Computed values

Within r²SCAN-D4//ωB97X-D3(BJ), gaseous PFCl2 (name: dichlorofluorophosphine) (remark: this method's mean absolute error is over its lab check's limit) is found to have a vertical ionization energy of 10.54 eV.

The reaction [C2H5S]* + HfCl4 → Cl* + [C2H5S]HfCl3 at a full inhibitor layer of ethanethiol (bound by EtSH → C2H5S* + ½ H2; 6.3 per nm²), less one molecule per cell, on clean ruthenium (0001) surface (supercell area of 1.57 nm²) was studied in r²SCAN+rVV10 (remark: not checked against measurements), where its E(separated products) − E(separated reactants) equals 1.35 eV.

the aqueous cleavage of the Si-H bond of Si(OSiH3)3-H (a cluster model of silicon's native oxide) by acid hydrolysis with H3O⁺ (3 further explicit waters, etchant at 1 mol/L, associative path) was studied in ωB97M-V/C-PCM//B3LYP-D4 (remark: this method missed its lab check; probably too high, as the hydronium must stay beside the bond), where its Gibbs free energy barrier at 25 °C (largest rise from the reactants or any preceding minimum) equals 151.8 kJ/mol and its log10 of the reaction rate per bond in 1/s from the Eyring equation at 25 °C with 1 M etchant equals -13.8.

Within r²SCAN with HSE06 band edges, Ta on Mg's site in rutile MgF2 in P42/mnm (remark: spin-orbit coupling matters here, and is left out; less sure for a partly filled d or f shell; the host's gap may be too narrow) is found to have a (1+/0) donor level above the valence band of 7.21 eV and a donor ionization energy (1+/0) of 2.25 eV.

Within rev-vdW-DF2, the band of the antisymmetric C-H stretch of CH3 bonded to In (4 modes per cell) at the reacting site after the step O-H* + InMe3 → O-InMe2* + CH4 on SiO2(101) (α-cristobalite, 4.9 single silanols/nm²) (simulation cell of 1.6 nm²) (remark: not checked against measurements; the product may have lower forms) is found to have an IR intensity per cell from the dynamic dipole normal to the surface of 7.1 km/mol.

Within optB88-vdW//rev-vdW-DF2, the elementary step CHCHCHCHCHCHCHC* → CHCHCHCH* + CHCHCHC* on θ-CuAl2(001) with Al termination (remark: the same calculation in rev-vdW-DF2 missed its lab check) is found to have an activation energy (E_a) relative to the adsorbed reactant state of 1.43 eV.

the gas-phase dissociative ionization e⁻ + BCl2(NMe2) → BCl2⁺ + NMe2 + 2 e⁻ was studied in r²SCAN-D4//ωB97X-D3(BJ) (remark: not checked against measurements), where its thermochemical threshold E_th(0 K) equals 12.44 eV.

Within CCSD(T)//ωB97X-D3(BJ), the gas-phase dissociative electron attachment e⁻ + SiH3(CH2Ph) → SiH3 + CH2Ph⁻ (remark: not checked against measurements) is found to have a thermochemical threshold E_th(0 K) of 2.31 eV.

Within PBE0-D3(BJ), the gas-phase reaction In(NEt2)3 + NH3 → In(NH2)(NEt2)2 + HNEt2 (remark: not checked against measurements) is found to have a ΔH(298 K) of reaction of -1.0 kJ/mol and a reaction entropy at 298 K and 1 bar of 47 J/(mol K).

Si-substituted anatase TiO2 (1 Si on Ti sites per 8 formula units) (P-42m phase under 0% (001) epitaxial strain, crystallographic axes of ideal anatase chosen so that a ≤ b) was studied in PBEsol on r²SCAN+rVV10 geometries (remark: not checked against measurements), where its average BEC of O along a equals -3.04 e, its average Born effective charge of O along the b axis equals -3.04 e and its mean cc component of the Born effective charge tensor of O equals -2.71 e.

Within PBE0-D3(BJ)/SMD//B3LYP-D4, F⁻-induced Si–Ge bond scission in the SiGe model cluster Si(SiH3)2(OH)-GeH3 in water (with 3 extra explicit water molecules and 1 M etchant, via an associative route) (remark: this method missed its lab check; the change with temperature is unreliable; rough, as its top isn't a saddle; a lower path may exist; ωB97M-V's barriers for Ge and SiGe are far above those from measured etch rates) is found to have a log10 of the reaction rate per bond in 1/s from the Eyring equation at 80 °C with 1 M etchant of 0.9.

Within a collision-limit estimate on PBE0-D3(BJ), the gas-phase reaction Te(OH) → Te + OH (remark: not checked against measurements; spin-orbit coupling is treated only roughly) is found to have an upper-limit estimate of log10(k_∞ / s⁻¹) at T = 200 °C of -11.8, an upper-limit estimate of log10(k_∞ / s⁻¹) at T = 300 °C of -7.1 and an upper-limit estimate of log10(k_∞ / s⁻¹) at T = 400 °C of -3.7.